Compound & Case & Functional & Remark & Core-level Hf 4f7/2 binding-energy shift (relative to the substrate's own line) [eV] & Initial-state part of the Hf 4f7/2 shift (relative to the substrate's own line) [eV] & Final-state (screening) part of the Hf 4f7/2 shift (relative to the substrate's own line) [eV] \\
\hline
hydroxylated monoclinic HfO2(-111), with 2.3 terminal OH and 2.3 bridging OH per nm² & surface Hf atom (bonded to 6 O, and to N of the adsorbate; 1.7 Å below the adsorbate-free surface's top heavy atom) beside the adsorbed product of the step O-Hf(NEtMe)3* + H2O → O-Hf(NEtMe)2(OH)* + HNEtMe (earlier: Hf(NEtMe)4 binds at O-H and loses NEtMe as HNEtMe), coverage 0.76 per nm² & r2SCAN ΔSCF on r2SCAN+rVV10 geometries & its lab check passed, but had no case like this; the product may have lower forms; less sure for a transition metal in a compound & 0.07 & 0.09 & -0.02 \\